First-principles data

formula  symmetry  case  theory  remark  result  experiment
Al2AsInSb2  I-4m2  -  PBEsol  without LO-TO splitting  highest Γ-point phonon frequency 331 cm-1  -
NiI  Fm-3m  -  PBEsol  -  formation energy 0.07 eV atom⁻¹  -
BeZnS2  P3m1  -1.5% biaxial strain in the (0001) plane  PBEsol  -  unit-cell edge length a 3.540 angstrom; unit-cell edge length c 5.998 angstrom; ρ_calc 3.534 g/cm^3; mean nearest-neighbour distance 2.144 angstrom; min. Zn–1NN distance 2.258 angstrom; longest Zn–neighbour distance in the first coordination sphere 2.294 angstrom  -
Ru5Ir  R32  -  SevenNet-l3i5 (machine-learned potential)  -  volume 14.0 A^3/atom  -
Al2GaN4Sc  P4mm  -  PW91  -  mh* (harmonic average over directions) 0.323 mₑ  -
N2TaTi  P-6m2  -  PBEsol  -  volume 9.9 A^3/atom  -
Heusler Au2InY  Fm-3m  -  WC  -  electronic DOS in a window of about ±0.2 eV centered on the Fermi energy 0.413 states/eV per atom; average Fermi velocity 8.380 10⁵ m/s  -
As3In4Sb  P3m1  -  PET-OMAD-S (machine-learned potential)  -  bulk modulus K 49 GPa  -
wurtzite copper(I) chloride  -  -  PBE  -  mh* (harmonic average over directions) 0.903 mₑ  CuCl (F-43m): hole mass = 1.8 m_e (single crystal)
B2CLi2Y  I4/mmm  -  r2SCAN  without LO-TO splitting  highest Γ-point phonon frequency 1410 cm-1  -
L11 CuPt  R-3m  -  PBE  -  out-of-plane (c-axis) ρλ product 14.73 10⁻¹⁶ Ω m²  -
cadmium oxide  Fm-3m  +0.75% biaxial strain in the (111) plane  PBE+D3(BJ)  -  elastic strain energy 0.907 meV atom⁻¹; mean biaxial stress (tension positive) 1.401 GPa  -